Al2Ge2O7 (space group C2/m), at 9 gigapascals | G0W0+BSE | refractive index at 589 nm with excitons: 1.751
CdSiN2 (space group I-42d), +2.4% biaxial strain in the (001) plane | HSE06+BSE | refractive index at 589 nm with excitons: 2.415
Na4AlGa3O8 (space group P1) | G0W0+BSE | refractive index at 589 nm with excitons: 1.688
Pb3As2O8 (space group C2/m), at the lattice parameters of Pb3P2O8 | HSE06+BSE | refractive index at 589 nm with excitons: 2.394 [measured: unstrained Pb3As2O8 (P21/c): refractive index 2.14 (at 589 nm)]